First-principles data

a shorted capacitor of polar (Pca21) ZrO2 (001) between C-ended TiC(111) electrodes, 8 cation planes thick, rock-salt TiC strained to fit the film, single domain, polarization counted from cubic fluorite, polarity named as it started, at the interface that the polarization points toward | r2SCAN+rVV10 (remark: not checked against measurements; the film didn't stay uniform, so its phase and any polarization are only the starting ones; an electrode reconstructed; an interface reacted; the film reconstructed here) | areal number density of film Zr to electrode Ti contacts: 18.8 per nm² | shortest contact distance between film Zr and electrode Ti atoms: 3.04 Å | average Zr(film)–Ti(electrode) bond length: 3.42 Å